Calculated properties

Q: What does optB86b-vdW on r²SCAN geometries give for Bi diffusion via vacancies in zirconium boride ZrB2 (P6/mmm) (on the Zr sublattice, in a pair with one Zr vacancy) (remark: the same calculation in r2SCAN missed its lab check; may not be converged with the cell's size; an upper bound)?
A: The activation energy of diffusion at a fixed vacancy concentration is 4.84 eV.

Q: What does RPBE on r²SCAN geometries give for Fe diffusion via vacancies in iridium silicide IrSi (Pnma) (at an Ir lattice site with a paired Ir vacancy, cell axes ordered b < a < c) (remark: the same calculation in r2SCAN missed its lab check; an upper bound)?
A: The activation energy of diffusion at a fixed vacancy concentration is 2.57 eV.

Task: estimate the r²SCAN result for Au migration by the vacancy mechanism in Nb4N3 (I4/mmm) (on Nb's site, paired with a vacancy of Nb) (remark: this method missed its lab check).
Answer: activation energy of diffusion at a fixed vacancy concentration 3.23 eV

Q: What does r²SCAN give for Pd migration by the vacancy mechanism in TiC (Fm-3m) (on C's site, paired with a vacancy of C) (remark: this method missed its lab check)?
A: The activation energy of diffusion at a fixed vacancy concentration is 2.66 eV.

Q: What does PBEsol on r²SCAN geometries give for Cd diffusion via vacancies in nickel silicide NiSi2 (Fm-3m) (on the Si sublattice, in a pair with one Si vacancy) (remark: the same calculation in r2SCAN missed its lab check; an upper bound)?
A: The activation energy of diffusion at a fixed vacancy concentration is 1.29 eV.

Task: estimate the RPBE on r²SCAN geometries result for Os diffusion via vacancies in cobalt silicide CoSi2 (Fm-3m) (on the Co sublattice, in a pair with one Co vacancy) (remark: the same calculation in r2SCAN missed its lab check; an upper bound).
Answer: activation energy of diffusion at a fixed vacancy concentration 1.87 eV

Task: estimate the PBEsol on r²SCAN geometries result for Zn diffusion via vacancies in titanium boride TiB2 (P6/mmm) (on the Ti sublattice, in a pair with one Ti vacancy) (remark: the same calculation in r2SCAN missed its lab check; may not be converged with the cell's size; an upper bound).
Answer: activation energy of diffusion at a fixed vacancy concentration 5.28 eV

Task: estimate the RPBE on r²SCAN geometries result for Mn migration by the vacancy mechanism in ZrC (Fm-3m) (on C's site, paired with a vacancy of C) (remark: the same calculation in r2SCAN missed its lab check; a lower path may be missing).
Answer: activation energy of diffusion at a fixed vacancy concentration 1.64 eV

Task: estimate the r²SCAN result for Be diffusion via vacancies in tantalum carbide Ta2C (P-3m1) (on the Ta sublattice, in a pair with one Ta vacancy) (remark: this method missed its lab check).
Answer: activation energy of diffusion at a fixed vacancy concentration 2.42 eV

Task: estimate the PBEsol on r²SCAN geometries result for Li diffusion via vacancies in Os-Al compound OsAl (Pm-3m) (on the Os sublattice, in a pair with one Os vacancy) (remark: the same calculation in r2SCAN missed its lab check; an upper bound).
Answer: activation energy of diffusion at a fixed vacancy concentration 2.75 eV

Q: What does RPBE on r²SCAN geometries give for Os diffusion via vacancies in Ru-Al compound Ru2Al3 (I4/mmm) (on the Ru sublattice, in a pair with one Ru vacancy) (remark: the same calculation in r2SCAN missed its lab check; an upper bound)?
A: The activation energy of diffusion at a fixed vacancy concentration is 2.83 eV.

Q: What does PBEsol on r²SCAN geometries give for Bi diffusion via vacancies in molybdenum carbide MoC (P-6m2) (on the Mo sublattice, in a pair with one Mo vacancy) (remark: the same calculation in r2SCAN missed its lab check)?
A: The activation energy of diffusion at a fixed vacancy concentration is 2.38 eV.

Q: What does PBEsol on r²SCAN geometries give for Co diffusion via vacancies in Mo-Al compound Mo3Al (Pm-3n) (on the Mo sublattice, in a pair with one Mo vacancy) (remark: the same calculation in r2SCAN missed its lab check; an upper bound)?
A: The activation energy of diffusion at a fixed vacancy concentration is 2.52 eV.

Q: What does r²SCAN give for Zr migration by the vacancy mechanism in Nb2N (P-31m) (on Nb's site, paired with a vacancy of Nb) (remark: this method missed its lab check)?
A: The activation energy of diffusion at a fixed vacancy concentration is 3.10 eV.

Q: What does r²SCAN give for Zr diffusion via vacancies in Ru-Al compound RuAl (Pm-3m) (on the Al sublattice, in a pair with one Al vacancy) (remark: this method missed its lab check; a structure wasn't relaxed in its final electronic state; an upper bound; the vacancy wasn't relaxed in its final electronic state)?
A: The activation energy of diffusion at a fixed vacancy concentration is 3.30 eV.

Q: What does optB86b-vdW on r²SCAN geometries give for Ir diffusion via vacancies in niobium nitride NbN (P-6m2) (on the N sublattice, in a pair with one N vacancy) (remark: the same calculation in r2SCAN missed its lab check)?
A: The activation energy of diffusion at a fixed vacancy concentration is 2.19 eV.

Q: What does RPBE on r²SCAN geometries give for Zn diffusion via vacancies in titanium silicide TiSi2 (Cmcm) (on the Si site, paired with a V_Si, axes a < c < b) (remark: the same calculation in r2SCAN missed its lab check)?
A: The activation energy of diffusion at a fixed vacancy concentration is 0.86 eV.

Task: estimate the optB86b-vdW on r²SCAN geometries result for Mg diffusion via vacancies in Pt-Al compound PtAl2 (Fm-3m) (on the Al sublattice, in a pair with one Al vacancy) (remark: the same calculation in r2SCAN missed its lab check).
Answer: activation energy of diffusion at a fixed vacancy concentration 0.82 eV

Q: What does RPBE on r²SCAN geometries give for Cr migration by the vacancy mechanism in ScAl (Pm-3m) (on Al's site, paired with a vacancy of Al) (remark: the same calculation in r2SCAN missed its lab check; the whole cell distorts, so it may depend on the cell's size; an upper bound)?
A: The activation energy of diffusion at a fixed vacancy concentration is 2.51 eV.

Q: What does RPBE on r²SCAN geometries give for Ga migration by the vacancy mechanism in RhAl (Pm-3m) (on Rh's site, paired with a vacancy of Rh) (remark: the same calculation in r2SCAN missed its lab check; an upper bound)?
A: The activation energy of diffusion at a fixed vacancy concentration is 2.90 eV.

Task: estimate the optB86b-vdW on r²SCAN geometries result for Hf diffusion via vacancies in Ni-Al compound NiAl (Pm-3m) (from substitutional Hf on the Ni sublattice plus an Ni vacancy, the most stable pair having Hf on an Al site) (remark: the same calculation in r2SCAN missed its lab check; an upper bound).
Answer: activation energy of diffusion at a fixed vacancy concentration 2.16 eV

Task: estimate the optB86b-vdW on r²SCAN geometries result for Mg migration by the vacancy mechanism in Mo2C (Pbcn) (on Mo's site, paired with a vacancy of Mo, axes a < c < b) (remark: the same calculation in r2SCAN missed its lab check).
Answer: activation energy of diffusion at a fixed vacancy concentration 2.60 eV

Q: What does RPBE on r²SCAN geometries give for Be migration by the vacancy mechanism in TiAl3 (I4/mmm) (on Al's site, paired with a vacancy of Al) (remark: the same calculation in r2SCAN missed its lab check)?
A: The activation energy of diffusion at a fixed vacancy concentration is 1.01 eV.

Task: estimate the RPBE on r²SCAN geometries result for Fe diffusion via vacancies in titanium nitride Ti2N (P4_2/mnm) (on the Ti sublattice, in a pair with one Ti vacancy) (remark: the same calculation in r2SCAN missed its lab check).
Answer: activation energy of diffusion at a fixed vacancy concentration 1.80 eV

Task: estimate the r²SCAN result for Bi migration by the vacancy mechanism in NbC (Fm-3m) (on Nb's site, paired with a vacancy of Nb) (remark: this method missed its lab check; an upper bound).
Answer: activation energy of diffusion at a fixed vacancy concentration 3.49 eV